WFeNi6 [#123], at 5 GPa
functional: EAM (force field)
V/N: 11.1 A^3/atom

LaPt2Zn2 [#139]
functional: MACE-MPA-0 (machine-learned potential)
enthalpy of formation: -0.84 eV atom⁻¹